First-principles data

| compound | space group | system | method | result |
|---|---|---|---|---|
| BaPtGa | P2₁3 | - | r2SCAN meta-GGA | formation energy from the elements -0.9 eV/atom |
| In4Te3 | Pnnm | (010) surface | r2SCAN+rVV10 | γ_surf 0.4 J/m² |